First-principles data

Calculations on a (010) slab of Ni3PdCo in No. 8 (7.6 Å film) with PET-OMat-S (machine-learned potential) yield a surface energy of 2.1 J/m2. Calculations on a (11-20) slab of NiCo3Rh2 in No. 156 (7.7 Å film) with rev-vdW-DF2 yield a calculated band gap of 0.0 eV. With HSE06, we obtain for CoIr2Ru in No. 123 (remark: doubtful) a net magnetic moment of 0.5 μB/atom. Calculations on a (11-20) slab of ordered Cd0.6Zn0.4S0.4Se0.6 in No. 160 (4.1 Å film) with PBEsol yield an ionization energy of 5.9 eV.